DFT results

| Compound | Symmetry | System | Method | Result |
|---|---|---|---|---|
| Ca5P3 | Pnma | - | r²SCAN+rVV10 | ΔH$_f$ -1.27 eV atom⁻¹ |
| tetragonal Ti$_2$IrAu | P4/mmm | - | DFT-r2SCAN | universal anisotropy factor A$_U$ 0.97 |
| ScIr2Al | P4/mmm | 193Ir Mössbauer spectrum | DFT-r2SCAN | ΔE$_Q$(Ir) -1.44 mm/s; zz component of the Ir electric-field-gradient tensor in its principal axis system -9.34 ×10²¹ V/m²; η$_Q$(Ir) 0.08 |
| fluorapatite (calcium fluoride phosphate) | - | temp. 300 K | DFT-r2SCAN | frequency at 90% cumulative lattice thermal conductivity 225 1/cm |